Calculated properties

[LAK ΔSCF on r²SCAN geometries] amorphous Ga-Zn oxide (Ga:Zn = 2:1), O atom (neighbours Ga at 1.86 Å (which has 5 O), Ga at 1.90 Å (5 O), Zn at 2.00 Å (5 O)), defect-free, quenched sample 1 (remark: not checked against measurements; a learned potential made the glass): O 1s core-level binding energy shift relative to the O average in the defect-free film = -0.77 eV
[HSE06 on r²SCAN geometries] InGaZnO4 (amorphous), Zn atom (bonded to 4 O; 1.63 Å from the defect) at an O vacancy (charge +2; the missing O was bonded to 2 Ga and 1 Zn; nearest metals Zn at 1.6 Å, Ga at 2.3 Å, Ga at 2.3 Å, Ga at 2.6 Å and Ga at 3.2 Å) (remark: such values missed their lab check; a learned potential made the glass): QCC C_Q for Zn-67 = -31.4 MHz
[r2SCAN] amorphous mixed oxide of indium, gallium and zinc in the atomic proportions 10:1:1, O vacancy (charge +1; the missing O was bonded to 3 In and 1 Zn; nearest metals In at 2.2 Å, In at 2.2 Å, Zn at 2.7 Å, In at 2.8 Å and Zn at 3.7 Å) (remark: not checked against measurements; a learned potential made the glass; this form is never the stable one in HSE06): overall ESR hyperfine broadening from In, Ga and H nuclei (standard deviation σ) = 464.0 mT, rms EPR linewidth ΔB_rms (whole pattern, In, Ga and H hyperfine structure, top-contributing nucleus left out) = 32.6 mT, effective fraction of the ~180-atom cell over which the spin is delocalised (participation ratio) = 0.036
[harmonic transition-state theory on optB88-vdW//rev-vdW-DF2] the reaction cyclo[CH2CH2CH2CH2CH2]* → cyclo[CH2CH2CH2CH2CH]* + H* on Hf/N-terminated HfN(100) (remark: the same calculation in rev-vdW-DF2 missed its lab check on barriers; the program warned about an electronic state): log10(kf/s⁻¹) at 200 °C = -0.1, log10(kf/s⁻¹) at 300 °C = 2.0, log10(kf/s⁻¹) at 400 °C = 3.5, log10 of the reverse rate constant in s⁻¹ at 300 °C, per site at unit coverages = -1.6, log10 of the reactive sticking probability at 300 °C = -8.8
[CCSD(T)//ωB97X-D3(BJ)] I-loss channel forming MoI3⁻ in DEA to gaseous MoI4 (remark: not checked against measurements; a large triples correction): 0 K thermochemical threshold energy = -0.74 eV
[DD-r²SCAN] diamond cubic silicon (Fd-3m, cubic), fluorine–boron complex (F_i–B_Si), lowest-energy structure taken separately for each charge: lowest eigenvalue of the elastic dipole tensor in charge state 0 (positive for lattice expansion) = -7.8 eV, middle principal value of the elastic dipole tensor Pij at q = 0 (positive = expands the crystal) = -7.2 eV, highest principal component of the elastic dipole tensor, P_max (charge state 0, positive for expansion of the host) = 5.7 eV
[rev-vdW-DF2//r²SCAN+rVV10] a-SiO2 with an OH site density of 4.1 sites/nm², (2,4-dimethylpentadienyl)(ethylcyclopentadienyl)ruthenium adsorbed on a full inhibitor layer of butylphosphonic acid (bound by BuPO3H2 + OH* → PC4H10O3* + H2O; 3.4 per nm²), less one molecule per cell,, slab cell with a surface area of 1.45 nm² (remark: not checked against measurements; one patch of a glass that a learned potential made; the slab has a lower form): molecular ΔE_ads (negative for binding) = -0.88 eV
[r²SCAN+rVV10] Pca2₁ HfO2 with 9.38% Ca on cation sites, compensated by vacancies on 4.69% of O sites, mechanically free, single Hf29Ca3O61 SQS, monodomain, long axis as 1, polarization as 3, sign of P taken from the fluorite reference (remark: not checked against measurements; the polar phase is strongly distorted; a more distorted form of the stress-free polar phase is lower): stiffness matrix element C11 = 308 GPa, stiffness matrix element C22 = 392 GPa, stiffness matrix element C33 = 398 GPa, stiffness matrix element C23 = 135 GPa, stiffness matrix element C13 = 109 GPa, stiffness matrix element C12 = 134 GPa